First-principles data

Rb2DyYS4 in P2/m, no. 10 was studied in r2SCAN+rVV10 shifted to the HSE06 gap, where its RI (λ = 589 nm, ⊥ ab plane) equals 2.17, its refractive index for 589 nm light polarised parallel to the a-axis equals 2.28 and its n (E ∥ b, λ = 589 nm) equals 2.28.
Y3AsSe2 in Immm, no. 71 was studied in DFT (r2SCAN), where its ⟨q_Bader⟩(Y) equals 1.74 e, its ⟨q_Bader⟩(As) equals -2.04 e and its ⟨q_Bader⟩(Se) equals -1.59 e.
Within DFT (r2SCAN), Bi3Ni18AsS16 in I4/mmm, no. 139 is found to have an EFG Vzz (As) of 5.73 ×10²¹ V/m², an EFG asymmetry parameter η at the As site of 0.00, a magnitude of the As quadrupole coupling constant of 43.1 MHz and a highest pure quadrupole resonance frequency of arsenic of 21.6 MHz.
Within DFT (r2SCAN), La2Ni3GaGe4 in P-4m2 is found to have a La 5d projected DOS at the Fermi level (states/eV per La atom) of 0.48, a La 4f projected DOS at the Fermi level (states/eV per La atom) of 0.091, a Ni 3d projected DOS at the Fermi level (states/eV per Ni atom) of 0.50, a Ga 4s projected DOS at the Fermi level (states/eV per Ga atom) of 0.051, a Ga 4p projected DOS at the Fermi level (states/eV per Ga atom) of 0.13 and a Ge 4s projected DOS at the Fermi level (states/eV per Ge atom) of 0.046.
Within DFT (r2SCAN), Sc3BBi in Cmmm, no. 65 is found to have a Sc 3d projected DOS at the Fermi level (states/eV per Sc atom) of 0.65, a B 2p projected DOS at the Fermi level (states/eV per B atom) of 0.11, a Bi 6s projected DOS at the Fermi level (states/eV per Bi atom) of 0.007 and a Bi 6p projected DOS at the Fermi level (states/eV per Bi atom) of 0.051.
Within DFT (r2SCAN), Ta2FeNi9 in P4/mmm, no. 123 is found to have a 400–700 nm absorption cross section per volume of a sphere in water in the small-particle limit of 8.7 μm²/μm³ and a 700–1350 nm absorption cross section per volume of a sphere in water in the small-particle limit of 2.2 μm²/μm³.
NiCuBi2 in P-3m1, no. 164 was studied in DFT (r2SCAN), where its hyperbolic bandwidth equals 0.00 eV and its average interband contribution to Im(ε) in the 800–2500 nm range equals 53.
Within r2SCAN+rVV10, KMgScS3 in P21/m, no. 11 is found to have a ⟨q_Bader⟩(K) of 0.84 e, a ⟨q_Bader⟩(Mg) of 1.65 e, a ⟨q_Bader⟩(Sc) of 1.88 e and a ⟨q_Bader⟩(S) of -1.46 e.